PBEsol predicts that MgSc2O in R-3m has a bulk elastic modulus of 81 GPa. Stillinger-Weber (force field) gives CdHgSe2 in P-4m2 (3 + 3 superlattice) a bulk elastic modulus of 53 GPa. EAM (force field) gives AgCu in R-3m a bulk elastic modulus of 114 GPa. SevenNet-0 (machine-learned potential) gives V3Cr3Sn2 in R-3 (2 + 2 superlattice) a bulk elastic modulus of 166 GPa. SevenNet-l3i5 (machine-learned potential) gives SrRhNiSb2 in P4/nmm a bulk elastic modulus of 86 GPa. PET-OMat-S (machine-learned potential) predicts that ScAlTe2 in P-3m1 (m/n superlattice, m = 4, n = 4) has a bulk elastic modulus of 44 GPa. PET-OMat-S (machine-learned potential) predicts that Y2GaSn2 in Immm has a bulk elastic modulus of 61 GPa. PET-OMat-S (machine-learned potential) gives PuGaSn in P6/mmm (1 + 1 superlattice) a bulk elastic modulus of 57 GPa. MACE-MPA-0 (machine-learned potential) predicts that PdCuIn2Bi in P3m1 has a bulk elastic modulus of 64 GPa. PET-OMAD-S (machine-learned potential) predicts that IrSiP in Pmn21 has a bulk elastic modulus of 192 GPa. LDA gives Li2Se2AsPS2 in Pm (m/n superlattice, m = 1, n = 1) a bulk elastic modulus of 42 GPa. PET-OMAD-S (machine-learned potential) gives TiVB2 in Amm2 (m/n superlattice, m = 1, n = 1) a bulk elastic modulus of 218 GPa. EAM (force field) gives PdPtNi6 in P-6m2 (m/n superlattice, m = 1, n = 1) a bulk elastic modulus of 182 GPa. HSE06 predicts that Zr2PdAuGa2 in P-6m2 (1 + 1 superlattice) has a bulk elastic modulus of 135 GPa. PET-MAD-S 1.6 (machine-learned potential) gives Ta2Ti2WRu3 in P4mm (m/n superlattice, m = 2, n = 2) a bulk elastic modulus of 174 GPa. MACE-MPA-0 (machine-learned potential) gives MgTaPt2 in P4/mmm a bulk elastic modulus of 152 GPa. PET-OMat-S (machine-learned potential) gives BAl2PSb2 in Imm2 a bulk elastic modulus of 67 GPa. PET-OMat-S (machine-learned potential) predicts that Fe2CoNi4W in P4/mmm (m/n superlattice, m = 1, n = 1) has a bulk elastic modulus of 188 GPa. PET-MAD-S 1.6 (machine-learned potential) predicts that LaYIr2As2 in Imm2 (m/n superlattice, m = 1, n = 1) has a bulk elastic modulus of 126 GPa. r2SCAN predicts that CsZnAs in P63/mmc has a bulk elastic modulus of 34 GPa. PBEsol predicts that ordered RbZnAs0.5P0.5 in P-3m1 (m/n superlattice, m = 2, n = 2) has a bulk elastic modulus of 37 GPa. LDA gives Zn2C in Fm-3m a bulk elastic modulus of 167 GPa. PET-OMAD-S (machine-learned potential) gives IrGaSi in P2/c (m/n superlattice, m = 2, n = 2) a bulk elastic modulus of 156 GPa. SevenNet-0 (machine-learned potential) predicts that Ag2SnAsP in P2/m (1 + 1 superlattice) has a bulk elastic modulus of 55 GPa.